DFT results

With PBEsol on rescaled r2SCAN geometries, we obtain for cleavage along a (10-10) plane doped with P at N sites in GaN (No. 186) (wurtzite, 1.51 P atoms/nm² (1 per 4 primitive surface cells), charge-neutral supercell, cleaved across an interlayer spacing of 1.84 Å, both faces terminated by Ga and N) (remark: not checked against measurements) an E_seg per P atom (bulk → relaxed cleavage surface, negative values weaken cohesion) of -2.01 eV, a change in relaxed work of separation ΔW_sep/W_sep,0 relative to the pure crystal of -13.7 % and a relaxed W_sep (total for the two surfaces) of 3.06 J/m^2.